Relaxed structures from a DFT study of interstitial H in a stack of amorphous SiO2 between TaN(001) electrodes with 4.0 more O per nm²

They can include metastable forms and reference structures, such as a clean host or a free molecule. Learned potentials proposed many of the starting structures, and made any amorphous part.

A periodic cell (HN65O104Si47Ta65), relaxed in r2SCAN:
282
Lattice="11.2093 0 0 0 11.2093 0 0.1542 0.5646 28.8184" pbc="T T T"
N 0.013 0.699 0.016
N 8.615 2.336 0.046
N 3.373 5.928 0.042
Ta 9.905 7.278 0.011
N 0.89 7.559 0
N 6.012 4.158 0.055
N 10.274 5.034 0.109
N 7.705 6.791 0.087
Ta 7.191 8.917 0.073
Ta 9.116 0.186 0.208
Ta 2.207 0.989 0.175
N 8.189 4.68 1.615
N 1.118 5.272 1.985
Ta 5.181 8.555 2.011
Ta 4.157 1.677 2.138
N 6.418 1.986 2.086
N 4.038 3.878 2.086
N 5.524 6.342 2.108
Ta 9.563 9.453 2.096
Ta 2.608 10.224 2.056
Ta 11.056 0.6 2.239
N 10.818 2.841 2.151
Ta 1.884 3.221 2.157
Ta 3.241 5.915 2.176
N 9.91 7.244 2.185
Ta 0.949 7.486 2.219
N 3.036 8.069 2.162
N 7.437 8.793 2.21
Ta 6.789 10.89 2.195
N 8.844 0.42 2.268
N 1.994 1.077 2.339
Ta 8.557 2.621 2.277
Ta 6.205 4.215 2.278
Ta 10.202 5 2.269
Ta 7.759 6.635 2.319
N 0.534 9.689 2.285
N 4.678 10.739 2.272
Ta 6.507 2.19 4.248
Ta 1.358 5.542 4.151
N 5.02 8.367 4.235
N 4.447 1.488 4.285
Ta 10.625 2.978 4.251
Ta 3.777 3.619 4.255
N 3.591 5.849 4.342
Ta 5.727 6.311 4.272
Ta 9.845 7.014 4.295
N 9.389 9.185 4.322
N 2.563 10.155 4.341
N 6.932 11.196 4.322
Ta 9.149 0.171 4.432
N 0.049 0.904 4.395
N 1.579 3.308 4.391
Ta 8.21 4.626 4.432
N 0.706 7.691 4.435
Ta 7.186 8.947 4.418
N 8.612 2.382 4.525
N 5.942 4.222 4.534
Ta 0.298 9.865 4.508
Ta 4.784 10.522 4.491
Ta 2.234 1.208 4.568
N 7.774 6.802 4.641
Ta 2.889 7.918 4.575
N 10.41 5.015 4.718
H 2.071 4.987 5.689
N 6.309 1.882 6.448
Ta 4.141 1.571 6.458
N 3.885 3.769 6.549
Ta 5.248 8.568 6.484
Ta 9.458 9.451 6.548
Ta 6.759 10.948 6.487
N 8.96 0.381 6.56
Ta 11.2 0.612 6.557
N 8.141 4.616 6.621
Ta 3.273 5.938 6.617
N 5.507 6.327 6.649
Ta 0.926 7.471 6.621
Ta 2.373 10.39 6.552
N 9.903 7.187 6.692
N 3.022 8.198 6.675
N 7.405 8.838 6.651
N 4.563 10.656 6.66
N 1.991 1.354 6.78
Ta 8.427 2.481 6.759
N 10.737 2.85 6.756
Ta 1.753 3.486 6.757
Ta 5.996 4.083 6.755
N 0.374 9.603 6.77
Ta 7.696 6.725 6.9
Ta 10.332 4.997 6.996
N 1.172 5.492 7.339
N 4.254 1.615 8.625
Ta 6.485 2.2 8.621
N 5.122 8.539 8.666
N 9.416 9.34 8.739
N 2.507 10.249 8.727
N 6.795 11.089 8.656
Ta 8.905 0.234 8.759
N 11.117 0.694 8.752
Ta 3.896 3.802 8.836
Ta 8.253 4.689 8.825
N 3.438 5.927 8.784
Ta 9.804 7.193 8.836
Ta 2.873 8.036 8.809
Ta 4.77 10.659 8.796
N 8.62 2.492 8.942
N 6.077 4.317 8.933
N 0.781 7.591 8.867
Ta 7.258 8.807 8.889
Ta 2.054 1.144 8.951
Ta 10.724 2.913 9.03
N 1.707 3.337 8.967
Ta 5.622 6.397 8.973
Ta 0.408 9.785 8.957
N 7.746 6.748 9.211
N 10.251 5.094 9.348
Ta 1.056 5.34 9.374
O 8.681 11.353 10.626
O 3.144 8.298 10.687
O 4.602 10.852 10.702
O 2.433 1.117 10.807
O 4.173 3.67 10.78
O 7.06 9.016 10.771
O 0.185 9.568 10.846
O 5.213 6.695 10.858
O 10.959 2.392 10.994
O 1.486 5.583 11.248
O 9.524 7.711 11.451
Si 3.656 0.513 11.694
O 6.735 3.202 11.673
Si 4.204 7.643 11.722
O 9.149 3.905 11.758
Si 5.114 3.156 11.973
Si 10.481 8.982 12.034
O 7.557 5.758 12.206
Si 8.521 11.241 12.213
Si 10.037 2.636 12.278
Si 6.619 9.194 12.312
O 4.578 1.67 12.358
O 5.079 8.763 12.531
Si 7.766 4.175 12.555
Si 8.498 7.006 12.616
O 8.954 1.479 12.724
Si 2.075 5.764 12.743
O 9.585 10.128 12.701
O 7.048 10.726 12.701
O 3.275 6.856 12.783
O 2.948 10.785 12.809
O 7.542 8.171 13.178
O 5.231 4.127 13.264
O 0.112 8.386 13.267
O 2.731 4.435 13.368
O 10.544 3.003 13.801
O 0.921 6.037 13.83
O 9.525 6.51 13.751
O 8.108 3.908 14.14
Si 10.985 7.078 14.177
Si 4.043 4.462 14.298
Si 2.514 10.789 14.338
O 1.044 11.469 14.763
Si 9.378 3.19 14.946
O 4.576 5.743 15.137
O 2.088 9.402 15.167
O 3.693 11.489 15.216
O 3.8 3.256 15.33
O 8.754 1.846 15.647
O 10.909 7.344 15.75
O 6.184 2.237 15.851
Si 1.02 10.376 16.018
O 10.052 3.981 16.217
Si 4.847 2.869 16.49
O 10.825 9.777 16.541
Si 7.468 1.586 16.585
Si 4.877 5.755 16.742
O 8.57 8.097 16.808
O 7.139 11.217 16.808
Si 3.548 11.508 16.846
Si 10.195 8.276 16.855
O 6.083 6.811 17.043
O 5.296 4.248 17.231
O 1.988 11.075 17.171
O 4.066 1.758 17.371
O 3.412 6.012 17.394
O 4.588 10.448 17.476
Si 10.817 3.67 17.628
O 1.038 4.492 17.656
Si 7.259 7.719 17.736
O 10.979 2.028 17.79
Si 6.134 10.584 17.938
O 7.6 2.271 18.076
Si 2.291 5.323 18.343
O 10.701 7.82 18.295
O 6.621 9.096 18.256
O 9.937 4.156 18.917
O 1.978 1.892 19.01
O 7.797 6.941 19.039
Si 0.5 1.285 19.054
O 1.711 6.598 19.139
O 6.215 11.583 19.214
O 3.102 4.27 19.284
O 0.526 10.894 19.356
Si 7.19 1.646 19.523
Si 0.328 7.301 19.569
Si 2.762 2.866 20.008
O 8.548 1.098 20.215
O 10.699 6.187 20.339
O 11.028 1.831 20.41
O 4.021 1.95 20.404
Si 9.835 4.844 20.388
O 0.599 8.548 20.528
O 6.412 2.662 20.556
Si 7.895 6.79 20.642
O 8.314 5.24 20.825
Si 0.486 10.121 20.805
O 7.726 10.061 21.113
O 1.817 3.25 21.282
O 6.629 7.544 21.427
O 8.957 7.789 21.438
Si 8.821 11.231 21.391
Si 5.187 2.07 21.501
O 10.286 10.56 21.485
Si 0.295 2.788 21.595
O 10.436 3.983 21.61
O 1.744 10.4 21.814
Si 7.695 8.701 21.975
O 5.969 0.858 22.259
O 8.523 0.721 22.835
O 4.286 2.639 22.768
O 0.249 1.951 22.955
Si 2.285 10.252 23.347
Si 7.071 1.045 23.452
O 7.662 9.23 23.493
O 3.511 11.332 23.529
O 2.829 8.8 23.865
Si 3.714 1.688 23.992
O 7.08 2.541 24.088
O 0.978 10.498 24.259
Si 0.723 2.224 24.463
O 2.287 1.943 24.676
O 0.733 3.819 24.682
O 6.613 11.295 24.651
O 8.551 7.525 24.916
Si 8.38 9.122 24.948
O 5.752 4.592 25.012
O 3.966 6.634 24.952
O 5.126 9.064 24.989
O 9.68 10.075 25.046
O 10.443 5.749 25.131
Si 3.731 8.245 25.105
O 4.743 2.056 25.18
Si 6.056 3.014 25.267
O 11.007 1.253 25.395
Si 11.096 10.817 25.388
Si 5.955 10.255 25.682
Si 0.25 4.753 25.88
Si 4.83 5.609 25.883
Si 9.344 6.59 25.925
O 7.367 9.521 26.235
O 3.123 8.52 26.61
O 8.402 5.519 26.689
O 6.666 2.746 26.756
O 3.995 4.595 26.848
O 1.261 5.671 26.769
O 5.701 6.602 26.843
O 0.391 10.347 26.833
O 5.109 11.018 26.789
O 10.791 3.686 26.918
O 10.047 7.63 26.939
Ta 8.261 4.9 28.478
Ta 3.191 8.671 28.523
N 5.304 8.929 28.557
N 2.681 10.689 28.632
N 4.461 2.081 28.727
Ta 6.548 2.567 28.667
Ta 1.406 5.965 28.675
Ta 5.821 6.907 28.728
N 9.483 9.893 28.688
Ta 4.901 11.054 28.746
Ta 10.934 3.45 28.807
N 1.862 3.758 28.796
Ta 3.945 4.259 28.761
Ta 0.465 10.256 28.76
N 7.049 11.673 28.806

A periodic cell (HN65O104Si47Ta65), relaxed in r2SCAN:
282
Lattice="11.2093 0 0 0 11.2093 0 0.1542 0.5646 28.8184" pbc="T T T"
Ta 10.784 2.934 0.041
Ta 9.947 7.294 0.038
N 0.914 7.589 0.027
Ta 7.173 8.904 0.044
N 6.912 11.122 0
N 0.017 0.741 0.053
N 8.616 2.373 0.099
N 1.698 3.233 0.058
N 5.998 4.175 0.082
N 3.363 5.943 0.096
N 7.695 6.796 0.104
Ta 9.139 0.219 0.211
Ta 2.225 1.019 0.205
N 10.277 5.056 0.157
N 8.171 4.705 1.65
Ta 5.161 8.585 1.969
Ta 4.16 1.672 2.143
N 6.422 1.989 2.132
N 4.035 3.871 2.112
N 1.104 5.294 2.096
N 5.507 6.361 2.131
Ta 9.589 9.459 2.117
Ta 2.614 10.268 2.068
N 8.861 0.406 2.23
Ta 3.247 5.913 2.249
N 9.915 7.249 2.169
N 3.027 8.087 2.182
N 7.435 8.859 2.176
Ta 6.798 10.921 2.205
Ta 11.065 0.585 2.27
Ta 8.534 2.675 2.326
N 10.761 2.836 2.251
Ta 1.857 3.266 2.252
Ta 6.199 4.215 2.329
Ta 10.164 5 2.344
Ta 7.732 6.696 2.284
Ta 0.948 7.483 2.259
N 0.565 9.688 2.304
N 4.699 10.748 2.29
N 1.983 1.128 2.356
N 5.008 8.473 4.214
N 4.463 1.549 4.322
N 8.644 2.019 4.334
Ta 6.51 2.219 4.31
Ta 3.753 3.666 4.276
Ta 1.329 5.571 4.275
Ta 5.721 6.424 4.304
Ta 9.807 7.089 4.253
N 2.597 10.256 4.337
N 6.928 11.06 4.321
N 0.054 0.879 4.398
Ta 10.529 3.02 4.426
N 3.55 5.869 4.44
Ta 7.231 8.771 4.404
N 9.426 9.144 4.382
Ta 9.187 11.279 4.385
N 1.537 3.389 4.457
N 5.837 4.288 4.527
Ta 8.186 4.739 4.493
N 0.689 7.668 4.456
Ta 0.392 9.822 4.543
Ta 4.776 10.585 4.547
Ta 2.237 1.272 4.563
Ta 2.899 7.989 4.561
N 10.392 5.102 4.684
N 7.795 6.73 4.861
H 7.451 3.378 5.403
N 8.921 0.397 6.522
Ta 11.155 0.53 6.542
Ta 4.152 1.649 6.499
Ta 8.566 2.579 6.5
Ta 5.299 8.608 6.484
Ta 6.747 10.921 6.489
N 6.373 1.871 6.559
Ta 1.804 3.234 6.638
N 3.845 3.847 6.572
Ta 3.296 6.03 6.608
Ta 1.013 7.533 6.619
Ta 9.492 9.44 6.628
Ta 2.397 10.172 6.564
N 2.027 1.073 6.713
N 10.787 2.771 6.667
N 1.264 5.388 6.691
N 5.599 6.367 6.731
N 3.16 8.178 6.697
N 7.451 8.862 6.654
N 4.549 10.705 6.707
Ta 5.955 4.166 6.822
N 9.981 7.168 6.764
N 0.372 9.579 6.83
N 8.181 4.708 6.869
Ta 10.381 4.955 6.954
Ta 7.8 6.774 7.008
Ta 6.405 2.243 8.624
N 6.829 11.079 8.618
N 11.16 0.678 8.734
N 4.302 1.653 8.694
N 8.579 2.447 8.719
N 5.179 8.54 8.681
N 2.516 10.237 8.736
Ta 8.992 11.364 8.711
N 3.423 5.919 8.75
N 0.868 7.544 8.797
Ta 2.926 8.079 8.824
Ta 4.809 10.614 8.809
Ta 2.167 1.233 8.873
Ta 10.736 2.951 8.947
N 1.768 3.32 8.858
Ta 4.049 3.822 8.892
Ta 8.33 4.67 8.946
Ta 9.801 7.215 8.886
Ta 7.323 8.808 8.922
N 9.466 9.3 8.852
Ta 5.659 6.37 9.019
Ta 0.426 9.799 9.003
N 6.18 4.314 9.058
Ta 1.195 5.337 9.111
N 10.342 5.128 9.29
N 7.753 6.696 9.325
O 8.647 0.223 10.575
O 3.16 8.32 10.693
O 4.601 10.855 10.706
O 2.419 1.115 10.767
O 4.165 3.721 10.833
O 7.051 9.016 10.805
O 10.902 2.484 10.918
O 5.194 6.683 10.881
O 0.221 9.512 10.885
O 1.492 5.471 11.043
O 9.504 7.724 11.525
Si 3.624 0.518 11.672
O 6.692 3.23 11.75
O 9.069 3.972 11.694
Si 4.187 7.63 11.739
Si 5.076 3.168 12.035
Si 10.46 9.008 12.075
Si 9.986 2.705 12.211
Si 8.484 11.298 12.158
O 7.493 5.818 12.286
Si 6.587 9.232 12.33
O 4.535 1.674 12.359
Si 7.724 4.232 12.577
Si 1.998 5.695 12.567
O 5.054 8.749 12.559
O 9.564 10.2 12.645
O 8.919 1.541 12.669
O 3.193 6.798 12.701
Si 8.447 7.06 12.686
O 7.016 10.779 12.672
O 2.917 10.783 12.783
O 7.515 8.247 13.236
O 5.148 4.133 13.325
O 2.629 4.414 13.328
O 11.245 8.457 13.366
O 0.779 6.021 13.567
O 10.514 3.062 13.733
O 9.446 6.562 13.843
O 8.109 3.955 14.143
Si 10.955 7.065 14.16
Si 3.914 4.478 14.3
Si 2.504 10.776 14.317
O 1.023 11.416 14.76
Si 9.381 3.218 14.919
O 4.431 5.772 15.133
O 2.129 9.376 15.149
O 3.674 11.502 15.188
O 3.697 3.271 15.343
O 8.732 1.88 15.607
O 6.143 2.263 15.796
O 11.003 7.233 15.756
Si 1.038 10.315 16.008
O 10.084 3.975 16.196
Si 7.433 1.615 16.528
Si 4.8 2.875 16.453
O 10.863 9.677 16.532
Si 4.836 5.768 16.716
O 7.117 11.242 16.732
O 8.615 7.995 16.764
Si 10.242 8.17 16.838
Si 3.544 11.494 16.82
O 6.074 6.803 16.971
O 5.263 4.257 17.18
O 1.993 11.039 17.158
O 4.062 1.743 17.35
O 3.411 6.036 17.445
O 4.593 10.428 17.427
Si 10.82 3.672 17.626
O 1.044 4.49 17.676
Si 7.268 7.686 17.67
O 10.962 2.03 17.801
Si 6.143 10.577 17.868
O 7.566 2.277 18.032
O 6.668 9.095 18.148
O 10.706 7.735 18.299
Si 2.297 5.314 18.375
O 9.926 4.17 18.904
O 1.964 1.88 19.004
O 7.741 6.924 19.007
Si 0.484 1.275 19.057
O 1.721 6.572 19.199
O 6.221 11.556 19.16
O 3.114 4.243 19.291
O 0.513 10.883 19.347
Si 7.172 1.634 19.477
Si 0.328 7.27 19.597
Si 2.748 2.844 20.011
O 8.532 1.099 20.179
O 11.023 1.802 20.428
O 3.993 1.91 20.415
Si 9.815 4.839 20.386
O 10.709 6.162 20.384
O 6.384 2.643 20.512
O 0.58 8.542 20.527
Si 7.868 6.796 20.608
O 8.294 5.249 20.806
Si 0.467 10.116 20.8
O 7.7 10.077 21.108
O 1.794 3.244 21.274
O 6.62 7.549 21.423
O 8.945 7.805 21.37
Si 8.804 11.243 21.368
Si 5.179 2.061 21.486
O 10.262 10.555 21.469
Si 0.275 2.783 21.6
O 10.39 3.953 21.601
O 1.719 10.397 21.82
Si 7.696 8.707 21.953
O 5.973 0.869 22.258
O 8.523 0.745 22.81
O 4.291 2.644 22.758
O 0.231 1.987 22.984
Si 2.282 10.253 23.347
Si 7.077 1.055 23.448
O 7.696 9.216 23.479
O 3.516 11.329 23.511
O 2.827 8.801 23.867
Si 3.723 1.684 23.978
O 7.088 2.539 24.11
O 0.99 10.51 24.278
Si 0.735 2.242 24.485
O 6.626 11.276 24.627
O 2.298 1.938 24.658
O 0.777 3.83 24.751
O 8.586 7.529 24.924
Si 8.4 9.125 24.942
O 5.734 4.583 25.034
O 3.954 6.63 24.967
O 5.127 9.057 24.994
Si 3.727 8.243 25.109
O 9.689 10.092 25.054
O 4.75 2.043 25.172
O 10.47 5.75 25.173
Si 6.055 3.007 25.285
O 11.022 1.268 25.417
Si 11.106 10.833 25.403
Si 5.963 10.253 25.671
Si 0.277 4.768 25.938
Si 4.815 5.605 25.904
Si 9.367 6.602 25.949
O 7.375 9.517 26.227
O 3.115 8.525 26.613
O 8.416 5.536 26.713
O 6.662 2.752 26.778
O 1.268 5.694 26.842
O 5.129 11.033 26.775
O 3.98 4.602 26.884
O 5.687 6.598 26.861
O 0.393 10.367 26.854
O 10.806 3.698 26.972
O 10.061 7.644 26.963
Ta 8.24 4.934 28.503
Ta 3.196 8.692 28.521
N 5.299 8.936 28.513
N 2.699 10.711 28.645
N 4.466 2.092 28.73
Ta 6.535 2.595 28.697
Ta 5.776 6.922 28.748
N 9.489 9.918 28.723
Ta 4.921 11.057 28.734
Ta 3.934 4.275 28.799
Ta 1.397 6 28.751
Ta 0.478 10.28 28.781

A periodic cell (HN65O104Si47Ta65), relaxed in r2SCAN:
282
Lattice="11.2093 0 0 0 11.2093 0 0.1542 0.5646 28.8184" pbc="T T T"
N 8.592 2.36 0.034
N 1.69 3.201 0.009
N 5.953 4.16 0.042
Ta 9.897 7.132 0.038
N 9.434 9.301 0.022
Ta 2.153 1.007 0.149
N 10.247 5.022 0.099
N 3.365 5.94 0.053
N 7.69 6.786 0.082
Ta 7.18 8.934 0.102
Ta 9.079 0.21 0.21
N 8.139 4.666 1.562
N 6.394 1.964 2.042
Ta 5.219 8.56 2.01
Ta 2.542 10.167 1.997
Ta 4.147 1.693 2.106
N 4.006 3.903 2.086
N 1.077 5.249 2.062
N 5.505 6.339 2.119
N 3.036 8.066 2.136
N 8.807 0.463 2.24
Ta 11.032 0.595 2.208
N 10.78 2.846 2.183
Ta 1.864 3.247 2.205
Ta 3.221 5.936 2.195
N 9.884 7.256 2.19
Ta 0.927 7.468 2.204
Ta 9.485 9.509 2.161
N 4.651 10.73 2.226
Ta 6.78 10.878 2.159
N 1.98 1.066 2.289
Ta 8.526 2.643 2.272
Ta 6.165 4.206 2.276
Ta 10.125 5.001 2.283
Ta 7.732 6.618 2.304
N 7.442 8.777 2.269
N 0.444 9.663 2.255
Ta 6.437 2.168 4.196
N 4.938 8.448 4.213
Ta 9.127 0.221 4.342
N 4.387 1.496 4.271
Ta 10.557 2.898 4.296
Ta 3.788 3.635 4.265
Ta 1.352 5.507 4.271
Ta 5.69 6.404 4.323
Ta 9.903 7.007 4.264
N 2.529 10.15 4.29
N 6.909 11.087 4.302
N 0.054 0.887 4.37
N 1.566 3.293 4.425
Ta 8.144 4.598 4.412
N 3.584 5.822 4.376
N 0.726 7.775 4.394
N 9.36 9.204 4.381
N 8.513 2.373 4.525
N 5.928 4.241 4.543
Ta 7.151 8.82 4.452
Ta 0.286 9.887 4.513
Ta 4.732 10.576 4.511
Ta 2.227 1.153 4.565
N 10.326 4.948 4.568
N 7.829 6.747 4.645
Ta 2.876 7.894 4.557
H 0.416 5.988 5.718
N 6.321 1.928 6.437
N 8.93 0.313 6.509
Ta 4.192 1.467 6.49
N 3.833 3.687 6.536
Ta 5.258 8.472 6.48
Ta 2.384 10.34 6.539
Ta 6.651 10.992 6.47
Ta 11.226 0.611 6.558
Ta 1.697 3.551 6.643
Ta 3.284 5.873 6.575
Ta 0.877 7.389 6.619
N 7.422 8.925 6.646
Ta 9.541 9.47 6.56
N 2.024 1.354 6.739
N 10.729 2.816 6.693
N 8.175 4.586 6.654
N 5.521 6.277 6.651
N 9.876 7.204 6.685
N 2.988 8.131 6.674
N 4.524 10.518 6.699
Ta 8.473 2.398 6.777
Ta 5.952 4.107 6.777
N 0.425 9.577 6.759
Ta 7.709 6.75 6.874
Ta 10.423 4.973 6.968
N 1.315 5.474 7.421
N 4.306 1.588 8.638
Ta 6.527 2.161 8.626
N 6.779 11.053 8.616
Ta 8.923 0.292 8.745
N 11.124 0.678 8.732
N 5.166 8.5 8.652
N 9.445 9.359 8.739
N 2.505 10.217 8.733
Ta 3.997 3.823 8.839
Ta 8.277 4.654 8.805
N 3.504 5.898 8.798
Ta 9.806 7.204 8.82
N 0.805 7.596 8.834
Ta 2.908 8.013 8.813
Ta 4.728 10.626 8.827
Ta 2.131 1.144 8.892
N 1.759 3.285 8.904
Ta 7.318 8.771 8.861
N 8.633 2.496 9.002
Ta 10.723 2.88 9.008
N 6.151 4.28 8.998
Ta 5.665 6.36 8.986
Ta 0.426 9.759 8.958
N 7.772 6.697 9.205
N 10.303 5.109 9.296
Ta 1.122 5.223 9.399
O 8.645 11.365 10.603
O 3.184 8.269 10.682
O 4.585 10.819 10.722
O 2.447 1.118 10.774
O 4.214 3.651 10.784
O 7.088 8.996 10.752
O 0.231 9.546 10.847
O 5.253 6.669 10.867
O 10.987 2.408 10.976
O 1.503 5.575 11.266
O 9.555 7.694 11.443
Si 3.641 0.514 11.693
O 6.763 3.177 11.704
Si 4.244 7.621 11.726
O 9.176 3.906 11.757
Si 5.141 3.135 11.988
Si 10.504 8.972 12.024
O 7.578 5.75 12.215
Si 8.531 11.242 12.19
Si 10.066 2.636 12.267
Si 6.652 9.183 12.291
O 4.585 1.653 12.36
O 5.112 8.749 12.524
Si 7.794 4.167 12.558
Si 8.526 6.996 12.613
O 8.99 1.471 12.708
O 9.604 10.13 12.657
O 7.066 10.718 12.688
Si 2.095 5.766 12.757
O 3.306 6.846 12.786
O 2.922 10.796 12.81
O 7.578 8.169 13.167
O 5.24 4.109 13.274
O 0.118 8.395 13.278
O 2.739 4.429 13.376
O 10.569 2.997 13.795
O 9.552 6.502 13.751
O 0.954 6.058 13.851
O 8.135 3.902 14.142
Si 11.003 7.086 14.188
Si 4.051 4.452 14.303
Si 2.506 10.799 14.344
O 1.041 11.482 14.778
Si 9.403 3.182 14.942
O 4.585 5.736 15.137
O 2.083 9.412 15.174
O 3.693 11.493 15.217
O 3.805 3.252 15.341
O 8.77 1.842 15.643
O 6.197 2.245 15.85
O 10.916 7.353 15.762
Si 1.02 10.386 16.03
O 10.072 3.978 16.211
Si 4.859 2.87 16.497
Si 7.481 1.59 16.58
O 10.826 9.788 16.552
Si 4.885 5.756 16.741
O 8.57 8.106 16.8
O 7.145 11.222 16.804
Si 3.555 11.511 16.848
Si 10.194 8.286 16.86
O 6.088 6.816 17.036
O 5.303 4.251 17.238
O 1.995 11.082 17.18
O 4.08 1.757 17.377
O 3.42 6.018 17.392
O 4.595 10.449 17.475
Si 10.828 3.675 17.628
O 1.046 4.501 17.656
Si 7.261 7.725 17.73
O 10.986 2.034 17.796
Si 6.141 10.59 17.936
O 7.614 2.276 18.07
Si 2.294 5.339 18.341
O 10.681 7.839 18.31
O 6.625 9.102 18.254
O 9.943 4.165 18.913
O 1.984 1.909 19.015
O 7.797 6.945 19.03
Si 0.508 1.294 19.06
O 1.711 6.627 19.115
O 6.223 0.383 19.209
O 3.096 4.294 19.298
O 0.533 10.903 19.358
Si 7.2 1.655 19.517
Si 0.329 7.316 19.57
Si 2.764 2.885 20.015
O 8.558 1.109 20.213
O 10.72 6.188 20.341
O 11.038 1.835 20.419
O 4.03 1.974 20.4
Si 9.842 4.854 20.385
O 6.423 2.676 20.547
O 0.604 8.557 20.536
Si 7.9 6.799 20.632
O 8.322 5.251 20.819
Si 0.491 10.132 20.806
O 7.733 10.074 21.105
O 1.821 3.257 21.293
O 6.637 7.554 21.421
O 8.965 7.802 21.419
Si 8.827 11.243 21.39
Si 5.198 2.086 21.494
O 10.292 10.57 21.488
Si 0.297 2.8 21.601
O 10.434 3.991 21.608
O 1.75 10.419 21.812
Si 7.706 8.712 21.963
O 5.978 0.87 22.245
O 8.526 0.733 22.833
O 4.3 2.65 22.765
O 0.235 1.978 22.969
Si 2.294 10.264 23.343
Si 7.071 1.055 23.446
O 7.676 9.24 23.482
O 3.524 11.339 23.527
O 2.829 8.808 23.854
Si 3.724 1.697 23.986
O 7.078 2.547 24.09
O 0.991 10.518 24.259
Si 0.73 2.246 24.471
O 6.601 11.293 24.63
O 2.294 1.955 24.657
O 0.755 3.838 24.71
O 3.951 6.635 24.944
O 8.567 7.53 24.894
Si 8.395 9.127 24.935
O 5.744 4.603 25.016
O 5.12 9.051 24.994
O 9.691 10.085 25.036
O 10.459 5.766 25.149
Si 3.715 8.245 25.102
O 4.745 2.063 25.18
Si 6.055 3.024 25.269
O 11.02 1.268 25.404
Si 11.104 10.833 25.383
Si 5.961 10.246 25.663
Si 0.268 4.776 25.904
Si 4.818 5.621 25.882
Si 9.335 6.593 25.921
O 7.376 9.525 26.217
O 3.086 8.515 26.599
O 8.382 5.514 26.661
O 6.665 2.763 26.756
O 3.98 4.608 26.848
O 1.263 5.687 26.809
O 5.681 6.623 26.843
O 0.384 10.355 26.831
O 5.116 11.012 26.769
O 10.792 3.699 26.927
O 10.003 7.639 26.956
Ta 8.148 4.88 28.438
Ta 3.067 8.66 28.517
N 2.713 10.752 28.488
N 5.228 8.946 28.587
N 4.401 2.083 28.684
Ta 6.488 2.532 28.672
Ta 1.404 5.969 28.731
Ta 5.789 6.955 28.727
Ta 0.605 10.337 28.748
Ta 4.826 11.053 28.702
N 11.327 1.294 28.805
Ta 10.916 3.483 28.81
Ta 3.937 4.275 28.757
N 0.989 8.14 28.798
N 7.017 11.665 28.775
